borophosphosilicate glass with three B and two P to 14 Si (modelled as Si28B6P4O75), one Ne atom, at one cell's bottleneck, in a ring of 5 Si, 3 B, 1 P and 9 O atoms, centred 1.92 Å from the nearest atom of the undisturbed glass, closest contact Ne to B 2.30 Å
functional: transition-state theory on r2SCAN+rVV10
remark: not checked against measurements; the glass is a bond-switching model; the top is approximate, as no saddle converged; uncertain by an order of magnitude or more; a real film may be far more permeable
log10 of that cell's dilute-gas permeability in mol/(m s Pa) at 25 °C: -23.0
log10 of that cell's dilute-gas permeability in mol/(m s Pa) at 200 °C: -19.6
log10 of that cell's dilute-gas permeability in mol/(m s Pa) at 400 °C: -17.9
log10 of that cell's dilute-gas permeability in mol/(m s Pa) at 900 °C: -16.1